Computed values

reaction CH2FCF3(g) + e⁻ → CF3CH2⁺(g, rearranged) + F⁻(g) + e⁻, parent molecule: 1,1,1,2-tetrafluoroethane by r²SCAN-D4//ωB97X-D3(BJ) (remark: not checked against measurements) → thermochemical reaction threshold ΔE(0 K) 10.27 eV
HfO2, polar orthorhombic phase (Pca21), single-domain (111) epitaxial film at +1% in-plane biaxial strain, 1 ∥ long axis, 3 ∥ polarization defined relative to the fluorite phase by LDA (remark: not checked against measurements) → piezoelectric charge constant d33,f of a clamped film, perpendicular to the film plane -1.07 pm/V
B2 RuAl, r2SCAN lattice parameters and atomic positions by PBEsol + Boltzmann transport with a constant mean free path (remark: not checked against measurements) → orbital MR (B ⊥ I, Bλ = 100 T nm, three-axis average) 0.40 %, orbital MR (B ⊥ I, Bλ = 1000 T nm, three-axis average) 14 %, ordinary (orbital) longitudinal magnetoresistance averaged over three axes at a field–mean-free-path product of 100 T nm 0.11 %, ordinary (orbital) longitudinal magnetoresistance averaged over three axes at a field–mean-free-path product of 1000 T nm 2.3 %
gas-phase ion-pair formation e⁻ + MoO2Me → Mo(O)Me⁺ + O⁻ + e⁻ by ωB97M-V//ωB97X-D3(BJ) (remark: not checked against measurements; unsure, as CCSD(T) disagrees) → thermochemical reaction threshold ΔE(0 K) 12.41 eV